Calculated properties

| Crystal | Symmetry | Functional | Remark | Maximum local magnetic moment [μB] | Magnetisation μ0M [T] | Magnitude of the spin polarisation P at the Fermi energy [%] | Energetic preference for ferromagnetism over the lowest-lying alternative ordering [meV per magnetic atom] |
|---|---|---|---|---|---|---|---|
| AlCo₄Fe₅ | P4/nmm | r²SCAN | - | 2.98 | 2.05 | 14 | 92 |
| ZnCr5S6 | P-31m | r²SCAN | the magnetic order is undecided | 3.54 | 0.25 | 35 | -68 |